Simulation summary

Au (Fm-3m), W migration by the vacancy mechanism, path: the lowest for long-range travel, on Au's site, paired with a vacancy of Au; GGA-PBEsol (remark: this method missed its lab check); lowest principal value of the saddle's elastic dipole less the ground state's orientation average (positive if it expands the crystal) 0.6 eV; middle principal value of the saddle's elastic dipole less the ground state's orientation average (positive if it expands the crystal) 3.0 eV; highest principal value of the saddle's elastic dipole less the ground state's orientation average (positive if it expands the crystal) 9.1 eV
(101)-oriented α-cristobalite SiO2 with a single-silanol surface concentration of 4.9 × 10¹⁴ cm⁻², surface O atom (bonded to Si, and to Hf of the adsorbate; 0.3 Å below the adsorbate-free surface's top heavy atom) beside the adsorbed product of the step Hf-O-H* + Sn(NMe2)4 → Hf-O-Sn(NMe2)3* + HNMe2 (earlier: HfCl4 binds at O-H and loses Cl as HCl, then H2O replaces the grafted group's Cl with OH, releasing HCl (three times)), adsorbed at a surface density of 0.61 × 10¹⁴ per cm²; r²SCAN+rVV10 (remark: the product may have lower forms); bond length O-Si 1.60 Å; bond length O-Hf (to the adsorbate) 1.96 Å